1. Co<sub>3</sub>O<sub>2</sub>F<sub>4</sub> in #136: DFT (r2SCAN) E(lowest non-FM order) − E(FM) -92 meV per magnetic atom